Computed values

two-atom system of uncharged Rb and Cd in free space, lowest-energy state found, with respect to the isolated atoms
functional: scalar-relativistic CCSD(T)
remark: not checked against measurements
interaction energy at a separation of 0.4 Å: 5104.0 eV
interaction energy at a separation of 0.45 Å: 3590.3 eV
interaction energy at a separation of 0.5 Å: 2600.3 eV
interaction energy at a separation of 0.6 Å: 1481.7 eV
interaction energy at a separation of 0.7 Å: 897.4 eV
interaction energy at a separation of 0.8 Å: 548.5 eV

two-atom system of uncharged C and Ru in free space, lowest-energy state found, with respect to the isolated atoms
functional: scalar-relativistic PBE0
remark: not checked against measurements
interaction energy at a separation of 0.15 Å: 8710.4 eV
interaction energy at a separation of 0.2 Å: 5135.1 eV
interaction energy at a separation of 0.25 Å: 3265.6 eV
interaction energy at a separation of 0.3 Å: 2144.1 eV
interaction energy at a separation of 0.35 Å: 1454.4 eV
interaction energy at a separation of 0.4 Å: 1019.5 eV

an isolated pair of neutral P and Y atoms, lowest electronic state found, relative to the separate atoms
functional: scalar-relativistic CCSD(T)
remark: not checked against measurements
interaction energy at a separation of 0.6 Å: 652.3 eV
interaction energy at a separation of 0.7 Å: 403.1 eV
interaction energy at a separation of 0.8 Å: 266.0 eV
interaction energy at a separation of 0.9 Å: 177.6 eV
interaction energy at a separation of 1 Å: 117.8 eV
interaction energy at a separation of 1.1 Å: 77.36 eV

two-atom system of uncharged Cu and Sr in free space, lowest-energy state found, with respect to the isolated atoms
functional: scalar-relativistic LDA
remark: not checked against measurements
interaction energy at a separation of 0.6 Å: 989.0 eV
interaction energy at a separation of 0.7 Å: 547.2 eV
interaction energy at a separation of 0.8 Å: 308.5 eV
interaction energy at a separation of 0.9 Å: 182.4 eV
interaction energy at a separation of 1 Å: 112.0 eV
interaction energy at a separation of 1.1 Å: 70.35 eV

two-atom system of uncharged He and Tl in free space, lowest-energy state found, with respect to the isolated atoms
functional: scalar-relativistic ωB97M-V
remark: not checked against measurements; lacks spin-orbit coupling, which matters here
interaction energy at a separation of 2 Å: 0.706 eV
interaction energy at a separation of 2.2 Å: 0.340 eV
interaction energy at a separation of 2.4 Å: 0.156 eV
interaction energy at a separation of 2.6 Å: 0.065 eV
interaction energy at a separation of 2.8 Å: 0.022 eV

two-atom system of uncharged Li and Cr in free space, lowest-energy state found, with respect to the isolated atoms
functional: scalar-relativistic Hartree-Fock
remark: not checked against measurements
interaction energy at a separation of 0.7 Å: 72.61 eV
interaction energy at a separation of 0.8 Å: 46.51 eV
interaction energy at a separation of 0.9 Å: 30.44 eV
interaction energy at a separation of 1 Å: 20.71 eV
interaction energy at a separation of 1.1 Å: 14.02 eV
interaction energy at a separation of 1.2 Å: 9.799 eV

two-atom system of uncharged In and Sb in free space, lowest-energy state found, with respect to the isolated atoms
functional: scalar-relativistic r²SCAN
remark: not checked against measurements
interaction energy at a separation of 2.4 Å: -1.102 eV
interaction energy at a separation of 2.6 Å: -1.530 eV

an isolated pair of neutral Li and Xe atoms, lowest electronic state found, relative to the separate atoms
functional: scalar-relativistic ωB97M-V
remark: not checked against measurements
interaction energy at a separation of 0.8 Å: 97.81 eV
interaction energy at a separation of 0.9 Å: 66.40 eV
interaction energy at a separation of 1 Å: 46.78 eV
interaction energy at a separation of 1.1 Å: 33.71 eV
interaction energy at a separation of 1.2 Å: 24.49 eV
interaction energy at a separation of 1.3 Å: 17.76 eV

an isolated pair of neutral P and W atoms, lowest electronic state found, relative to the separate atoms
functional: scalar-relativistic LDA
remark: not checked against measurements; lacks spin-orbit coupling, which matters here
interaction energy at a separation of 1.5 Å: 7.638 eV
interaction energy at a separation of 1.6 Å: 2.105 eV
interaction energy at a separation of 1.8 Å: -3.650 eV
interaction energy at a separation of 2 Å: -5.459 eV

two-atom system of uncharged Sr and Te in free space, lowest-energy state found, with respect to the isolated atoms
functional: scalar-relativistic PBE0
remark: not checked against measurements
interaction energy at a separation of 0.3 Å: 11497.7 eV
interaction energy at a separation of 0.35 Å: 7885.2 eV
interaction energy at a separation of 0.4 Å: 5435.8 eV
interaction energy at a separation of 0.45 Å: 3866.0 eV
interaction energy at a separation of 0.5 Å: 2852.2 eV
interaction energy at a separation of 0.6 Å: 1659.8 eV

two-atom system of uncharged He and S in free space, lowest-energy state found, with respect to the isolated atoms
functional: scalar-relativistic MP2
remark: not checked against measurements
interaction energy at a separation of 0.05 Å: 6613.5 eV
interaction energy at a separation of 0.07 Å: 4238.6 eV
interaction energy at a separation of 0.1 Å: 2536.0 eV
interaction energy at a separation of 0.125 Å: 1787.3 eV
interaction energy at a separation of 0.15 Å: 1320.6 eV
interaction energy at a separation of 0.2 Å: 800.0 eV

two-atom system of uncharged Cl and K in free space, lowest-energy state found, with respect to the isolated atoms
functional: scalar-relativistic LDA
remark: not checked against measurements
interaction energy at a separation of 0.15 Å: 11243.7 eV
interaction energy at a separation of 0.2 Å: 6452.0 eV
interaction energy at a separation of 0.25 Å: 4110.1 eV
interaction energy at a separation of 0.3 Å: 2828.4 eV
interaction energy at a separation of 0.35 Å: 1949.7 eV
interaction energy at a separation of 0.4 Å: 1381.5 eV

two-atom system of uncharged N and Kr in free space, lowest-energy state found, with respect to the isolated atoms
functional: scalar-relativistic Hartree-Fock
remark: not checked against measurements
interaction energy at a separation of 0.125 Å: 11783.7 eV
interaction energy at a separation of 0.15 Å: 8486.5 eV
interaction energy at a separation of 0.2 Å: 4900.0 eV
interaction energy at a separation of 0.25 Å: 3164.6 eV
interaction energy at a separation of 0.3 Å: 2138.7 eV
interaction energy at a separation of 0.35 Å: 1466.3 eV

an isolated pair of neutral Sr and Hf atoms, lowest electronic state found, relative to the separate atoms
functional: scalar-relativistic ωB97M-V
remark: not checked against measurements
interaction energy at a separation of 0.8 Å: 567.9 eV
interaction energy at a separation of 0.9 Å: 353.4 eV
interaction energy at a separation of 1 Å: 225.3 eV

an isolated pair of neutral P and Ar atoms, lowest electronic state found, relative to the separate atoms
functional: scalar-relativistic PBE0
remark: not checked against measurements
interaction energy at a separation of 1 Å: 82.44 eV
interaction energy at a separation of 1.1 Å: 53.75 eV
interaction energy at a separation of 1.2 Å: 34.95 eV
interaction energy at a separation of 1.3 Å: 22.87 eV
interaction energy at a separation of 1.4 Å: 15.16 eV
interaction energy at a separation of 1.5 Å: 10.24 eV

single gas-phase pair of neutral W atoms, lowest-energy state found, with respect to the isolated atoms
functional: scalar-relativistic LDA
remark: not checked against measurements
interaction energy at a separation of 0.45 Å: 7222.2 eV
interaction energy at a separation of 0.5 Å: 5071.8 eV
interaction energy at a separation of 0.6 Å: 2561.2 eV
interaction energy at a separation of 0.7 Å: 1374.4 eV
interaction energy at a separation of 0.8 Å: 771.4 eV
interaction energy at a separation of 0.9 Å: 443.0 eV